PBEsol run on 2H-CuAlO2, point defect P_Cu, 1 in 8 (remark: doubtful: the moment doesn't fit the electron count, so bands are partly filled on this k-mesh) finished: net spin moment of the cell = 0.875 μB, largest spin moment on one atom = 0.172 μB
PBEsol run on RbH4VO2F4 (space group C2/c), neutral H interstitial, 24-atom cell finished: net spin moment of the cell = 5 μB, largest spin moment on one atom = 2.013 μB
rVV10 run on In3Ga5Se8 (space group P3m1), neutral Ga vacancy (site 3 of 5), 64-atom cell (remark: doubtful: the moment doesn't fit the electron count, so bands are partly filled on this k-mesh) finished: net spin moment of the cell = 0.519 μB, largest spin moment on one atom = 0.045 μB
PBEsol run on Ta2NbFe8Ga (space group P3m1, no. 156), point defect V_Ta⁰ (next to 12 Fe, 3 Ga and 1 Nb), 36-atom cell (remark: doubtful: the result may have an error that comes from the set-up or the analysis) finished: net spin moment of the cell = 14.08 μB
r2SCAN run on SrGeN2 (space group P21/c), neutral N vacancy (3-fold site), 32-atom cell finished: net spin moment of the cell = 1 μB, largest spin moment on one atom = 0.121 μB
LDA run on HgMnF6 (space group R-3, no. 148), point defect F_i⁰, 32-atom cell finished: net spin moment of the cell = 13 μB, largest spin moment on one atom = 2.815 μB
r2SCAN+rVV10 run on MgMoF6 (space group P-31c, no. 163), point defect Fe_Mo, 1 in 6 finished: net spin moment of the cell = 14 μB, largest spin moment on one atom = 4.201 μB
HSE06 run on FeCr2O4 (space group Cmcm, no. 63), point defect V_O⁰ (next to 3 Cr and 2 Fe), 42-atom cell finished: net spin moment of the cell = 0.000 μB, largest spin moment on one atom = 3.539 μB
r2SCAN+rVV10 run on SiBiSe3 (space group R-3, no. 148), point defect In_Si, 1 in 6 (remark: doubtful) finished: net spin moment of the cell = 0.125 μB, largest spin moment on one atom = 0.015 μB
r2SCAN run on wurtz-kesterite Li2CoSnS4, point defect V_Sn⁰, 32-atom cell finished: net spin moment of the cell = 16 μB, largest spin moment on one atom = 2.582 μB
LDA run on RbMnCl3 (space group Pm-3m, no. 221), point defect V_Mn⁰, 40-atom cell finished: net spin moment of the cell = 3 μB, largest spin moment on one atom = 4.205 μB
BEEF-vdW run on ordered Ga0.5Al0.5Te0.5S0.5 (space group P3m1, no. 156), point defect Sb_Te, 1 in 9 (remark: doubtful: the moment doesn't fit the electron count, so bands are partly filled on this k-mesh) finished: net spin moment of the cell = 0.555 μB, largest spin moment on one atom = 0.071 μB